First-principles data

* TiSn₂S₆, vanadium-on-Sn substitution in a sheet, 12.5% V doping: HSE06 calculated ε(lowest unoccupied) − ε(highest occupied) 1.270 eV, total magnetic moment per cell 1 μB, largest on-site spin moment 1.062 μB
* tetragonal In₂GaP₂Sb [No. 119], Zn-on-In substitution, 1/10 substitution: r²SCAN calculated widest gap in the density of states around EF 0.401 eV, calculated ε(lowest unoccupied) − ε(highest occupied) 0.000 eV
* orthorhombic BaPdSb₂ [No. 63]: HISS calculated band gap 0.0 eV
* BaAu2Si [I41/amd], (110) surface, 3.8 Å film: HSE06 calculated minimum direct energy gap 0.717 eV
* Ga3AlN3P [R3m], C substituting for N, 1 in 12: PBEsol+D3(BJ) (remark: doubtful: it includes the strain energy of another functional's geometry) substitution energy E_sub 3.6 eV
* Pb3S2Se [Immm], (100) surface, 4.2 Å film: LAK (remark: doubtful: it includes the strain energy of another functional's geometry) surface energy 0.2 J m-2
* orthorhombic CaIrInGa₂Al [No. 51]: SOGGA D(E) averaged from about 0.4 eV below to about 0.4 eV above EF 0.270 states/eV per atom
* monoclinic Ti₂TaNb₈(110) surface [No. 12], 8.6 Å thick film: PBEsol surface energy 2.5 J m-2
* monoclinic TiAgIn(100) surface [No. 12], 7.1 Å thick film: HSE12 (remark: doubtful: it includes the strain energy of another functional's geometry) surface energy 1.2 J m-2
* tetragonal Mn₂Co [No. 141]: PBEsol (remark: not the ground state; doubtful) average volume per atom 10 Å³/atom
* rhombohedral Mn₂Cr₃GaS₈ [No. 166], Fe-on-Mn substitution, 1/4 substitution: r²SCAN total magnetic moment per cell 1 μB, largest on-site spin moment 4.260 μB
* orthorhombic In₄AlP₃Sb₂ [No. 44]: MACE-MPA-0 (machine-learned potential) formation energy per atom -0.2 eV/atom